Compound  Space group  System  Theory  Remark  Result
orthorhombic Zr3O3N2  Cmcm  Ni_Zr, site 4c at 0 0.19 0.25  r2SCAN with HSE06 band edges  -  emission FWHM at 300 K for electron capture in charge state -1 0.62 eV
monoclinic Ca2Ti3O8  C2/m  Co_Ti, site 2a at 0 0 0  r2SCAN with HSE06 band edges  further charges may be stable  number of unpaired electrons (q = +1) 2; number of unpaired electrons (q = 0) 1; number of unpaired electrons (q = -1) 0.00; number of unpaired electrons (q = -2) 3
olivine-type Ca2SiSe4  -  Si_Se, site 8d at 0.17 0.54 0.26, in the growth that favours it most  r2SCAN+rVV10 with HSE06 band edges  further charges may be stable  formation energy (EF = Eg/2) 3.55 eV
cubic SrTiO3  Pm-3m  Li on Sr's site  r2SCAN with HSE06 band edges  The perfect crystal gains by a distortion that a defect or a carrier set off in another calculation, so it is probably unstable at 0 K, and these numbers are for the undistorted form  transition level (+/−) above Ev 0.52 eV; transition level (+/−) below Ec 2.82 eV
bismuthinite (bismuth sulphide)  -  (201) slab, S-terminated, with 2 Bi beneath  r2SCAN+rVV10  -  height of occupied surface states above the valence-band maximum (VBM) 0.14 eV; unoccupied surface-state depth (Ec − Ess) 0.13 eV; directionally averaged tensile surface stress 0.0 N/m
monoclinic indium gallium zinc oxide (InGaZnO4)  P2/m  (Sn_Ga + V_Ga) complex, an ordered alloy  r2SCAN meta-GGA  the host may rearrange around Sn_Ga–v_Ga(+1)  transition level (+/2−) above Ev 0.31 eV
orthorhombic Sc3Sb2Te(001)  Immm  terminated by a half layer of ScTe, with Sb beneath  r2SCAN+rVV10  -  specific surface energy 0.9 J/m2
rhombohedral Ba3In4O9(10-11)  R32  terminated by 2 O, with Ba beneath, from the bulk band edges  HSE06 hybrid DFT  -  E_vac − E_CBM 2.7 eV
orthorhombic Ba3MgGeN4(100)  Pnna  terminated by 2 Ba, with 2 N and 2 N beneath  r2SCAN meta-GGA  The ionisation energy lies outside the usual range, so it may be wrong  specific surface energy 0.9 J/m2
φ-Mn3Al10  -  Sn at infinite dilution  r2SCAN meta-GGA  it replaces Al  ΔH_soln (at solute saturation) 0.79 eV; relaxation volume ΔV_rel 7.7 Å³ per solute atom
orthorhombic CsHoCdTe3  Cmcm  V_Ho, in the growth that favours it most  r2SCAN+rVV10 with HSE06 band edges  further charges may be stable  formation energy at the VBM for charge state +1 1.38 eV; formation energy at the VBM for charge state -1 2.39 eV; formation energy at the VBM for charge state -2 3.07 eV; formation energy at the VBM for charge state -3 4.20 eV
cubic yttrium sesquioxide  Ia-3  (Ge_Y + Zr_Y) complex  PBE0  some electrons of Ge_Y(-2) may be the host's own  binding energy Eb for (Ge_Y-Zr_Y)′′ from Ge_Y′′ + Zr_Y^× (energy cost of separating the pair) 0.98 eV
Y3BiSe6  P21/m  Se vacancy, site 2e at 0.38 0.25 0.53  DD-RSH-CAM  further charges may be stable  transition level (2+/0) above Ev 1.24 eV; transition level (2+/0) below Ec 1.03 eV
orthorhombic Gd4GeO8(010)  Pnma  terminated by a half layer of O, with a half layer of Gd, a half layer of Gd, a half layer of O and O beneath, from the bulk band edges  HSE06 hybrid DFT  -  IP 5.5 eV
tetragonal MgCdSi2As4(001)  I-4  terminated by a half layer of As, with MgSi beneath, from the bulk band edges  HSE06 hybrid DFT  -  E_vac − E_CBM 3.9 eV
tetragonal strontium lanthanum gallate (SrLaGaO4)  I4mm  V_O, site 4b at 0 0.5 0.15  r2SCAN with HSE06 band edges  further charges may be stable  double donor level (2+/+) above Ev 3.16 eV; double donor level (2+/+) below Ec 1.62 eV; donor level (+/0) above Ev 3.33 eV; donor level (+/0) below Ec 1.46 eV
orthorhombic Sb2SeS2(100)  Pnma  S-terminated, with SbS beneath, from the bulk band edges  r2SCAN+rVV10  -  IP 5.0 eV
rhombohedral La3YO6  R-3  Zr_Y, site 3a at 0 0 0, in the growth that favours it most  r2SCAN with HSE06 band edges  further charges may be stable  formation energy (EF = Eg/2) -1.66 eV
orthorhombic tungsten(IV) telluride (WTe2)  Pmn2_1  Cu at infinite dilution  r2SCAN+rVV10  it replaces W  ΔH_soln (at solute saturation) 1.44 eV; relaxation volume ΔV_rel 2.9 Å³ per solute atom
trigonal Ca2MgO3  P-3m1  Cl_O, site 2d at 1/3 2/3 0.85  HSE06 hybrid DFT  -  donor level (+/0) above Ev 5.68 eV; donor level (+/0) below Ec 0.05 eV
orthorhombic CoRu  Pmma  Sn at infinite dilution  r2SCAN meta-GGA  it replaces Ru; with a chemical potential of 0.0 eV for the replaced atom  solution enthalpy referenced to the pure solute element 0.35 eV
CuNbO3  C2/m  -  r2SCAN meta-GGA  -  formation energy -2.1 eV/atom
orthorhombic Ag2SnTe2S  Cmc2_1  N_Te  r2SCAN+rVV10 with HSE06 band edges  -  acceptor level (0/−) above Ev 0.28 eV; acceptor level (0/−) below Ec 0.31 eV
scheelite-type SrMoO4  I41/a  N on O's site, in the growth that favours it most  r2SCAN with HSE06 band edges  further charges may be stable  formation energy (EF = Eg/2) 2.47 eV